DFT results

When an ordered monolayer of the carboxylic acid C3H6O2 (R-COOH → RCOO* + ½ H2, R = ethyl) on bare Rh(111) substrate is calculated with BEEF-vdW on rev-vdW-DF2 geometries (remark: not checked against measurements; a small difference, which magnifies errors), the grafting energy per additional molecule between grafting densities of 4.02 and 4.60 nm⁻² (negative = favourable) is -0.4 eV and the grafting energy per additional molecule between grafting densities of 4.60 and 5.36 nm⁻² (negative = favourable) is 0.0 eV.